First-principles data

crystal & symmetry & theory & remark & formation energy [eV/atom] & experiment \\
\hline
MgGeO3 & C2/m & revPBE+D3(BJ) & doubtful: it includes the strain energy of another functional's geometry & -2.11 & MgGeO3 (phase not stated): formation enthalpy -1208.3 kJ/mol (298 K) \\